Calculated properties

Crystal & System & Theory & Remark & Electromechanical coupling kt² [%] \\
\hline
wurtzite GaN with Sc on 45.8% of the cation sites & stress-free, one quasi-random Ga26Sc22N48 cell & r2SCAN & not checked against measurements & 15.5 \\
Mg-doped wurtzite ZnO with Mg on 16.7% of cation sites & (0001)-oriented film at -3% biaxial strain, single Zn40Mg8O48 special quasirandom structure & r2SCAN & not checked against measurements & 4.4 \\
wurtzite Al0.75Sc0.25N with Mg on 2.08% of the cation sites and O on 2.08% of the anion sites & stress-free, one quasi-random Al35Sc12MgN47O cell & r2SCAN & the same calculation in r2SCAN+rVV10 missed its lab check & 16.0 \\
Ga-doped wurtzite Al0.67Sc0.33N with Ga on 16.7% of cation sites & unstressed, disorder represented by a single Al24Sc16Ga8N48 quasirandom cell & HSE06 & the same calculation in r2SCAN+rVV10 missed its lab check & 17.8 \\
Be-doped wurtzite ZnO with Be on 8.33% of cation sites & (0001)-oriented film at 0% biaxial strain, single Zn44Be4O48 special quasirandom structure & LDA & not checked against measurements & 6.9 \\
La-doped wurtzite AlN with La on 33.3% of cation sites & unstressed, disorder represented by a single Al32La16N48 quasirandom cell & HSE06 & the same calculation in r2SCAN+rVV10 missed its lab check & 3.3 \\